N12 gives tetragonal Cu₂ZnTiS₄ (I4̄2m, No. 121) a ΔE_f of -0.68 eV atom⁻¹. vdW-DF-cx predicts that hexagonal ScPtGa (P6̄2m, No. 189) (remark: doubtful: it includes the strain energy of another functional's geometry) has a ΔE_f of -1.09 eV atom⁻¹. LDA gives hexagonal KCdP (P6̄m2, No. 187) a volume per atom of 25.9 Å3/atom. r2SCAN predicts that Mg2SSe (P-4m2) has a ρ of 2.671 g/cm^3, a ⟨d_NN⟩ of 2.543 Å, an a-axis length of 3.782 Å, a unit-cell parameter c of 6.939 Å and an average nearest-neighbor distance at the 4-coordinate Mg site of 2.567 Å. PBEsol gives rhombohedral Y₂InP (R3̄m, No. 166) a bulk resistivity at room temperature of 53.4 micro-ohm cm. BLYP predicts that orthorhombic NbVFe (Imma, No. 74) ((010) plane strained biaxially by +2.4%, remaining dimensions unchanged) has a density of states within about 0.2 eV of the Fermi energy of 1.335 states/eV per atom, a spin polarisation near the Fermi level of 4.36 % and a highest spin moment of any atom of 0.819 μB. MACE-MPA-0 (machine-learned potential) predicts that B20 PtAl has a lowest zone-centre optic mode frequency (negative when imaginary) of 85.70 cm-1. r2SCAN predicts that tetragonal LiBa₄CuC₂O₁₀ (I4̄2m, No. 121) (+1.5% strain along the [100] axis, no transverse cell relaxation) has a lowest zone-centre optic mode frequency (negative when imaginary) of 42.13 cm-1. PBEsol predicts that monoclinic RbK₂NaI₄ (P2/m, No. 10) has a static relative permittivity of 7.0. MACE-MPA-0 (machine-learned potential) gives orthorhombic TiFe (Cmmm, No. 65) a lowest zone-centre optic mode frequency (negative when imaginary) of 124.8 cm-1. r2SCAN gives CrTe2 (Pa-3) a ΔE_f of -0.31 eV atom⁻¹. PBEsol gives Al3GaO4 (P1) (remark: without LO-TO splitting) a highest Γ-point phonon frequency of 732 cm-1.